formula, space group, system, method, remark, result
ordered Ba0.5Sr0.5Zr0.5Ti0.5O3, F-43m, under biaxial strain of +2% in the (001) plane, MACE-MPA-0 (machine-learned potential), -, atomic volume 14.2 Å3/atom
Pt3Ge3BC, Amm2, -, MACE-MPA-0 (machine-learned potential), without LO-TO splitting, ω_max(Γ) 695 cm-1